DFT results

AlN, Si substituting for N, defect charge -1, conc. 1E20 cm-3, w/o free-carrier scattering, directional avg. by PBEsol (partly with r2SCAN force constants) + T-matrix and Boltzmann transport (remark: the same calculation in r2SCAN missed its lab check on dopants that give free carriers; the defect's scattering is probably a little low; the change in the bonds probably reaches beyond the atoms calculated) => κ_lat at 300 K with the defect modeled as a pure force-constant perturbation 130 W/(m·K)
Br/Si(001)-(2×1), reaction H2(g) + Br* → H* + HBr(g) (exchange with a surface group; the two bonds swap partners) at a surface Si atom, 2.36 nm² surface cell by r2SCAN+rVV10 => ZPE(TS) − ZPE(adsorbed state) 0.05 eV, difference in zero-point energy between the transition state and the separated reactants 0.08 eV, change in zero-point energy on adsorption, before reaction 0.03 eV, zero-point energy correction to the reaction energy from the separated reactants to the separated products 0.07 eV
oxidative reaction of the HO₂⁻ ion with the Ge–Ge linkage of GeH₂F–GeH₃ (a molecular model of germanium) in aqueous medium, multistep oxidation in 1 M etchant with 3 extra explicit solvent waters by LC-ωPBE-D3(BJ)/SMD//B3LYP-D4 (remark: this method missed its lab check; the change with temperature is unreliable; ωB97M-V's barriers for Ge and SiGe are far above those from measured etch rates) => log10 of the per-bond transition state theory rate in s⁻¹ at 80 °C in 1 M etchant -4.5
amorphous SiO2 with 4.1 OH per nm², gain peak (mostly the umbrella of CH3 bonded to Si) in the infrared difference spectrum (after less before, reacting groups only, field normal to the surface, 20 cm-1 line width) of the step O-H* + O-SiMe2(NMe2)* → (O)2SiMe2* + HNMe2 (earlier: SiMe2(NMe2)2 binds at O-H and loses NMe2 as HNMe2), 1.5 nm² cell by r2SCAN+rVV10 (remark: such values missed their lab check in r2SCAN+rVV10; one small patch, and a learned potential made the glass; the product may have lower forms) => ν̃_harm 1281 cm^-1